DFT results

An ordered monolayer of the thiol C18H38S (R-SH → RS* + ½ H2, R = octadecyl) on pristine (111) facet of Cu (5.21 molecules/nm², 2 per cell) was studied in BEEF-vdW on rev-vdW-DF2 geometries (remark: not checked against measurements; without the metal adatoms that real thiolates bind), where its energy change per molecule on reaction of the gas with the uncoated surface (negative if energy is released) equals -1.59 eV.